First-principles data

Ga$_{4}$Co$_{2}$Mn [P4/mmm, no. 123] by r2SCAN meta-GGA → C$_{11}$ 227 GPa, C$_{12}$ 23.2 GPa, C$_{13}$ 80.8 GPa, C$_{33}$ 167 GPa, C$_{44}$ 97.3 GPa, C$_{66}$ 31.9 GPa
TbAg₃(CN)₆·3H₂O [P6₃/mcm, #193] by r2SCAN+rVV10 → average QTAIM charge of Ag 0.46 e, average QTAIM charge of Tb 2.34 e, average QTAIM charge of C 0.85 e, average QTAIM charge of O -1.24 e, average QTAIM charge of N -1.48 e, average QTAIM charge of H 0.63 e
Al$_{4}$ZnNi$_{2}$La [Immm, no. 71] by r2SCAN meta-GGA → L* 77, CIELAB red-green coordinate a* -2, b* (CIELAB color) -2, colour coordinate C* (CIELAB) 2
FrIF6 [R-3] by r2SCAN meta-GGA → Fr-site V$_{zz}$ 9.96 ×10²¹ V/m², electric field gradient asymmetry η at the francium nucleus 0.00, I-site V$_{zz}$ -0.35 ×10²¹ V/m², electric field gradient asymmetry η at the iodine nucleus 0.00, magnitude of the I quadrupole coupling constant 5.82 MHz, highest I NQR frequency 1.75 MHz
Sr2UPuO6 [P21/c] by r2SCAN+U → calculated energy gap 1.43 eV
Zn$_{4}$Ca [I4/mmm, no. 139] by r2SCAN meta-GGA → plasma frequency 7.31 eV, Fermi velocity v$_{F}$ (rms) 8.99 ×10⁵ m/s, ρλ 8.75 ×10⁻¹⁶ Ω m², minimum plasma frequency 6.90 eV, ω$_{p}$,max 7.50 eV, ρλ along the most favorable axis 8.06 ×10⁻¹⁶ Ω m²
Ni2SbSe3 [R-3m] by HSE06 hybrid DFT → calculated band gap with SOC 0.00 eV
MnHf$_{6}$Se$_{2}$ [P$\bar{6}$2m, no. 189] by r2SCAN meta-GGA → avg. spin mag. moment per Mn (own + induced) 2.03 Bohr magnetons
Sn$_{3}$Eu$_{5}$S$_{12}$ [Pmc2$_{1}$, no. 26], Mössbauer signal from 151Eu nuclei by r2SCAN meta-GGA → ⟨δ⟩ relative to EuF$_{3}$ -7.6 mm/s
Ta6O13(TeO3)2 [P63/m] by r2SCAN+rVV10 (remark: elastically unstable) → mass density 7.90 g/cc
Ni2MnSbO6 [P1] by r2SCAN+U → magnitude of the Sb quadrupole coupling constant 129 MHz, highest Sb NQR frequency 38.8 MHz
CuPd$_{3}$Sr$_{2}$ [R$\bar{3}$m, no. 166] by r2SCAN meta-GGA → plasma frequency 3.91 eV, Fermi velocity v$_{F}$ (rms) 5.48 ×10⁵ m/s, ρλ 18.8 ×10⁻¹⁶ Ω m², minimum plasma frequency 3.77 eV, ω$_{p}$,max 4.18 eV, ρλ along the most favorable axis 16.8 ×10⁻¹⁶ Ω m²
RbMnCrSe3 [P21/m] by r2SCAN+rVV10 → net spin moment 0.00 μ_B/atom
Nb2Mn3Co [P63/mmc] by r2SCAN meta-GGA → DOS(E$_{F}$) 0.79 per eV per atom
Ta$_{2}$CaK$_{2}$O$_{7}$ [I4/mmm, no. 139] by r2SCAN + spin-orbit coupling → r²SCAN bandgap including SOC 2.58 eV
RbTlRhF₆ [P312] by r2SCAN meta-GGA → enthalpy of formation -2.14 eV atom⁻¹